Calculated properties

Compound; Space group; System; Method; Remark; Result
Cu2Bi2TiO4SeS; Cmcm; -; GGA-PBEsol; -; E_f -1.27 eV per atom
SrAu4Sb4; I4/m; on the lattice of SrAu4Bi4; r2SCAN+SOC; -; DOS near E_F (about ±0.2 eV) 0.409 states/eV per atom
Au5Ta; P4/mmm, No. 123; uniaxial strain ∥ [100]: -0.75%; OFR2; -; theoretical bandgap energy 0.00 eV
La4SbTe3; Cmmm, No. 65; -; r²SCAN; -; "density 6.373 g/cc; mean nearest-neighbour distance 3.234 angstrom; lattice constant a 9.209 angstrom; b lattice parameter 13.03 angstrom; unit-cell parameter c 4.606 angstrom; ⟨d⟩ from the Sb site to its 6 NNs 3.214 angstrom"
VPd3; Pm-3m; +1% biaxial strain in the (001) plane; rSCAN; doubtful: the cells may be in different spin or electronic states, so their differences needn't come from the stated change; "DOS near E_F (about ±0.2 eV) 0.907 states/eV per atom; average electron speed at the Fermi level 2.839 10⁵ m/s; spin polarization near the Fermi level 62.33 %; maximum atom-resolved spin moment 1.700 Bohr magnetons"
Cu2ZnO4; I41/a; +2.4% biaxial strain in the (001) plane, other dimensions held; r²SCAN; -; theoretical smallest valence-to-conduction band gap at the same k-point 0.776 eV
NiGd2CaO5; Immm, No. 71; -; PBEsol+DMFT; 4f levels left out; theoretical bandgap energy 1.92 eV
Co3Ru7Mo2; Pm, No. 6; -; r2SCAN+rVV10; -; magnetization M 0.26 μB per atom
SnBa3F2; Cmcm, No. 63; under an applied pressure of 1 GPa; r²SCAN; -; theoretical bandgap energy 1.09 eV
InRuNbSc; P4mm, No. 99; -; BEEF-vdW; -; atomic volume 19.0 Å³ per atom
RuFeP4; P2/m; -; rMS-RPBEl; doubtful; reciprocal of the direction-averaged inverse hole effective mass 0.374 m_0
Pt2MnSc; P4/mmm, No. 123; -1.2% equibiaxial strain in (001); WC; -; atomic volume 15.3 Å³ per atom
AlTlPo2; I4/mcm, No. 140; +3% equibiaxial strain in (001); HSE06; -; theoretical bandgap energy 0.55 eV
strontium tin oxide (SrSnO3); Imma, No. 74; -2% equibiaxial strain in (100); LMBJ; -; effective mass of electrons 0.38 m_0
La5Zn3; P63/mcm; -; OFR2; doubtful: it includes the strain energy of another functional's geometry; E_f -0.18 eV per atom
Ag8Ge; I4/mmm; on the lattice of Pd8Ge; r2SCAN+rVV10; -; DOS near E_F (about ±0.2 eV) 0.221 states/eV per atom
Cu4CaSb12; Im-3, No. 204; -; r²SCAN; doubtful: it includes the strain energy of another functional's geometry; E_f -0.02 eV per atom
LaZn2In; Fm-3m; -; GGA-PBEsol; -; ΔE (vs. Cmcm phase) 68.51 meV per atom
NiCoC2; Pm, No. 6; -; GGA-PBEsol; -; "DOS near E_F (about ±0.2 eV) 0.763 states/eV per atom; average electron speed at the Fermi level 2.460 10⁵ m/s"
Al4CuPtEu2; Amm2, No. 38; -; r²SCAN; -; bulk modulus B_0 62 GPa
In3AlNAs3; P3m1; -; GGA-PBEsol; -; "G_Hill 27.69 GPa; Young's modulus E in the Hill approximation 73.13 GPa; elastic tensor component C11 103.0 GPa; elastic tensor component C12 50.62 GPa; elastic tensor component C13 43.28 GPa; elastic tensor component C33 133.7 GPa"
stannite-type ZnCu2GeTe4; -; [001], [100] shear strain component = +2.25%; SOGGA; -; "ΔE vs. the undeformed cell 1.442 meV per atom; tangential stress 0.765 GPa"
Ga2BAs2Sb; P3m1; -; PET-OMAD-S (machine-learned potential); -; atomic volume 21.1 Å³ per atom
ordered Ge0.125Si0.875; Cm, No. 8; +1.6% equibiaxial strain in (010); GGA-PBEsol; -; atomic volume 20.9 Å³ per atom